trigonal ZrGaLiCl6 [P-31c] by r2SCAN with spin–orbit coupling -> r2SCAN gap with the coupling 2.32 eV
hexagonal Rh3La [P63/mmc] by r²SCAN -> permittivity at 633 nm (ε1) -12, permittivity at 633 nm (ε2) 31
orthorhombic Al3Pt2Ba [Cmcm] by r²SCAN -> reflectance (450 nm) 46 %, reflectance (550 nm) 51 %, reflectance (633 nm) 53 %, reflectance (650 nm) 53 %
monoclinic Bi2Ni3Te2 [C2/m] by r2SCAN+rVV10 -> nearest neighbours (Ni–Te) 2.45 Å, nearest neighbours (Ni–Bi) 2.54 Å
hexagonal SnZnNd [P63/mmc] by r²SCAN -> states at the Fermi level per eV per atom of its element (Nd 5d) 0.36, states at the Fermi level per eV per atom of its element (Zn 3d) 0.005, states at the Fermi level per eV per atom of its element (Sn 5s) 0.006, states at the Fermi level per eV per atom of its element (Sn 5p) 0.10
orthorhombic CoTe2O5 [Pbcn] by r2SCAN+U shifted to the HSE06 gap -> refractive index at 589 nm (along a) 2.19, refractive index at 589 nm (along b) 2.23, refractive index at 589 nm (along c) 2.25
tetragonal CrInMgO4 [P4122] by r2SCAN+U -> mean Bader basin volume (Mg) 4.5 Å³, mean Bader basin volume (In) 14.2 Å³, mean Bader basin volume (Cr) 7.7 Å³, mean Bader basin volume (O) 13.2 Å³
tetragonal RhCoY2 [P4/mmm] by r²SCAN -> permittivity at 633 nm (ε1) -4.0, permittivity at 633 nm (ε2) 20
rhombohedral VNaK2I6 [R-3] by r2SCAN+U+rVV10 -> effective density of valence states at 300 K 2.3e+19 per cm³, distance to the next valence band of its spin 0.09 eV, distance to the valence top of the other spin 0.04 eV
monoclinic Pb5BaBr12 [C2/m] by r2SCAN+rVV10 -> electrons per atom (filled shells, Ba 5p) 6.0, band centre from the valence band top (filled shells, Ba 5p) -11.56 eV, electrons per atom (filled shells, Pb 6s) 2.0, band centre from the valence band top (filled shells, Pb 6s) -6.41 eV, electrons per atom (filled shells, Pb 6p) 1.4, electrons per atom (filled shells, Br 4p) 5.4
rhombohedral InPb2KBr6 [R3] by r2SCAN+rVV10 -> mean electron mass 1.00 electron masses
tetragonal SnInSc2 [P4/mmm] by r²SCAN -> nearest neighbours (Sc–In) 3.15 Å, nearest neighbours (Sc–Sn) 3.15 Å
InNb4S8 [P63/mmc] by r²SCAN -> mean interband ε2 from 800 to 2500 nm 6.2
Y3Mg3PtCuAl [P-6] by r²SCAN -> calculated band gap with spin-orbit coupling 0.00 eV
tetragonal Ir4ScLa2Ge3 [P-4m2] by r²SCAN -> states at Fermi level with spin-orbit coupling 0.53 per eV per atom
CsAg2MoCl8 [P-1] by r2SCAN+U+rVV10 -> electrons per atom (filled shells, Cs 5p) 6.0, band centre from the Fermi level (filled shells, Cs 5p) -6.78 eV, electrons per atom (filled shells, Ag 4d) 9.7, band centre from the Fermi level (filled shells, Ag 4d) -2.52 eV, electrons per atom (filled shells, Mo 4d) 4.4, electrons per atom (filled shells, Cl 3p) 5.4
monoclinic ScTl5S4 [C2/m] by r2SCAN+rVV10 -> mean Bader charge (Tl) 0.51 e, mean Bader charge (Sc) 1.88 e, mean Bader charge (S) -1.11 e
MgMnIr2 [P4/mmm] by r²SCAN -> energy of formation -0.39 eV per atom
monoclinic Sn5F12 [P21/c] by r²SCAN -> bulk modulus 12 GPa
monoclinic VCoTlCl6 [C2] by r2SCAN+U+rVV10 -> energy of formation -1.26 eV per atom
orthorhombic RhTi2Zr [Immm] by r²SCAN -> quadrupole coupling size (Ti) 13.0 MHz, highest NQR line (Ti) 2.56 MHz, field gradient Vzz (Rh) 5.56 ×10²¹ V/m², field gradient's asymmetry (Rh) 0.99
monoclinic RhMnCa2O6 [C2/m] by r2SCAN+U -> mean Bader charge (Ca) 1.61 e, mean Bader charge (Mn) 2.00 e, mean Bader charge (Rh) 1.63 e, mean Bader charge (O) -1.14 e
monoclinic Ba3Br5Cl [C2/c] by r2SCAN+rVV10 shifted to the HSE06 gap -> refractive index at long wavelengths 1.77, electronic permittivity 3.15, refractive index at 589 nm 1.80, birefringence at long wavelengths 0.000, birefringence at 589 nm 0.000, Abbe number 37
orthorhombic CrYGeO5 [Pbam] by HSE06 -> calculated band gap 4.78 eV